Simulation summary

According to r²SCAN+rVV10, the band of the antisymmetric C-H stretch of CH3 bonded to Al (8 modes per cell) at the reacting site after the step O-SiMe3* + Al2Me6 → O-Al2Me5* + SiMe4 (earlier: SiMe3(NMe2) binds at O-H and loses NMe2 as HNMe2) on OH-terminated α-cristobalite SiO2(101) with 4.9 single Si-OH groups per nm² (in-plane cell area of 1.6 nm²) (remark: such values missed their lab check in r2SCAN+rVV10; the product may have lower forms) has an intensity-weighted centroid of the harmonic frequencies of 3073 1/cm, an anharmonic frequency (Morse estimate) of 2944 1/cm and a ν̃_harm with H replaced by ²H of 2270 1/cm.